Computed values

compound  space group  theory  remark  energy of mixing from CdAs2 and HgAs2 in the I4122 structure [meV/atom]
orthorhombic As8Cd3Hg  C222, no. 21  HSE06 hybrid DFT  doubtful: it includes the strain energy of another functional's geometry  2.040